crystal  space group  case  method  result
GaY<sub>2</sub>N<sub>3</sub>  #8  -  PET-OMAD-S (machine-learned potential)  formation energy from the elements -1.19 eV per atom
ScGaO3  Pnma  -1.5% uniaxial strain along [001]  PBE  energy relative to the unstrained structure 1.760 meV/atom; uniaxial stress σ (positive in tension) -3.508 GPa
quadruple perovskite Ru<sub>4</sub>Cu<sub>3</sub>SrO<sub>12</sub>  -  -  vdW-DF-C09  net magnetic moment μ 0.00 μ_B/atom
Zr2S3Se  P3m1  -  LDA  c<sub>33</sub> 51.62 GPa; c<sub>44</sub> 14.11 GPa